Computed values

formula  method  remark  segregation energy from its most stable site in bulk W (negative if bound) [eV]
Re diffusion along the symmetrical [1-10] tilt boundary (Σ = 3, (112) boundary plane) in body-centred cubic W  PBEsol  the same calculation in r2SCAN missed its lab check  -0.25